We ran r²SCAN+rVV10 on double perovskite Ba2MgMoO6 and found that its volume is 13.1 Å³ per atom.